DFT results

Formula  Space group  Functional  Result
tetragonal potassium palladium antimonide KPd₂Sb₂  I4/mmm  r²SCAN  ρ 6.69 g cm⁻³; cohesive energy per atom 3.33 eV/atom; D(E_F) 0.50 per eV per atom
orthorhombic CsAgPo  Cmcm  PBE  ρ 5.22 g cm⁻³; cohesive energy per atom 2.38 eV/atom